Simulation summary

1. ScInS2 (P63/mmc): HSE06 calculated smallest direct gap 2.22 eV, calculated band gap including spin-orbit coupling 0.90 eV
2. RaTa₂O₆ (Pbam): r2SCAN average Bader volume per Ra atom 26.0 Å^3, average Bader volume per Ta atom 9.3 Å^3, average Bader volume per O atom 13.9 Å^3
3. Y₃MgPt₈ (R3m): r2SCAN real part of the relative permittivity at 633 nm 8.8, imaginary part of the dielectric function at 633 nm 23
4. YTiGe₃ (P6₃/mmc): r2SCAN reflectance trough wavelength 600 nm, reflectivity at the bottom of the spectral dip 48 %
5. Y₆Ag₂N (P2₁/c): r2SCAN bulk resistivity times mean free path along the axis where the product is largest 56.6 ×10⁻¹⁶ Ω m²
6. C8H17N3O5 (P21): r²SCAN+rVV10 conduction-band effective mass 7.30 m_0
7. Rb₂WS₄ (rubidium tetrathiotungstate) (Pnma): r²SCAN+rVV10 average Bader charge of Rb 0.84 e, average Bader charge of W 1.82 e, average Bader charge of S -0.87 e
8. MgCu4Au (F-43m): r2SCAN density of states at the Fermi level with spin-orbit coupling 0.32 per eV per atom
9. NbRuPd₂ (P4/mmm): r2SCAN average volume per atom 15 Å³ per atom
10. YSc2MgIn4 (R-3m): r2SCAN reflectance at 450 nm 58 %, reflectance at 550 nm 58 %, reflectance at 633 nm 58 %, reflectance at 650 nm 58 %
11. Ga₂MoO₆ (P4₂/mnm): r2SCAN average Bader charge of Ga 2.06 e, average Bader charge of Mo 2.94 e, average Bader charge of O -1.18 e
12. Na₃O(OH) (Ima2): r²SCAN shifted to the HSE06 gap refractive index for 589 nm light polarised parallel to the a-axis 1.62, refractive index along the b axis at 589 nm 1.66, nc(589 nm) 1.66
13. Na₃SnSiO₄(BO₃) (P2₁/m): r2SCAN VB1–VB2 splitting 0.00 eV
14. Ti4Ni2As3 (Amm2): r2SCAN number of electrons in occupied 4p states per As atom 3.9, EF-referenced center of mass of the occupied As 4p partial DOS -4.75 eV
15. Y₃Sc₃RuTe₂ (P6̄2m): r2SCAN average Bader volume per Y atom 19.0 Å^3, average Bader volume per Sc atom 14.8 Å^3, average Bader volume per Ru atom 42.0 Å^3, average Bader volume per Te atom 38.9 Å^3
16. Zr₄Ni₂S (C2/m): r2SCAN imaginary dielectric function ε2 (interband only) at 3 eV 14, imaginary dielectric function ε2 (interband only) at 5 eV 8.8
17. Cu3Ni4ZrO12 (Im-3): r²SCAN+U magnetic moment 0.2 μ_B/atom
18. LaInO₃ (lanthanum indate) (Imma): r2SCAN electron effective mass for density of states calculations 0.46 m_0, effective conduction band density of states (300 K) 7.9e+18 cm^-3, gap to the next-higher conduction band 1.13 eV, hole effective mass 0.97 m_0, hole DOS effective mass 2.4 m_0, Nv at room temperature 9.5e+19 cm^-3
19. ordered MgTe₀.₈Se₀.₂ (P3m1): r²SCAN+rVV10 basal-plane hole effective mass 1.0 m_0
20. Nb₁₂PtSn₃ (Pmmm): r2SCAN closest Nb–Nb contact distance 2.47 Å, shortest Nb–Pt distance 2.90 Å, shortest Nb–Sn distance 2.91 Å
21. Mg₈Pt₂Sn (C2/m): r2SCAN ħω_p (intraband, unscreened) 5.06 eV, minimum unscreened plasma energy over polarizations 4.53 eV, energy of the lowest plasmon mode 12.65 eV, plasmonic quality factor −ε1/ε2 at 633 nm 0.56, solar absorptivity of the opaque material 30 %, fraction of daylight transmitted by a 10-nm-thick film 21 %
22. Cs₃UBr₆ (P2₁/c): r²SCAN+U energy above the convex hull 19 meV/atom, density 4.02 g/cm3
23. Ac5Mo2O12 (C2/m): r²SCAN+U Ac 6d contribution to N(EF) in states per eV per Ac atom 0.010, Ac 5f contribution to N(EF) in states per eV per Ac atom 0.005, Mo 4d contribution to N(EF) in states per eV per Mo atom 0.33, O 2p contribution to N(EF) in states per eV per O atom 0.035
24. Sr2CuWO6 (I4/m): r2SCAN Cu quadrupolar coupling constant CQ (absolute value) 90.8 MHz, position of the highest-frequency peak in the copper NQR spectrum 45.4 MHz, electric field gradient (EFG) Vzz at tungsten nuclei -6.50 ×10²¹ V/m², ηQ(W) 0.17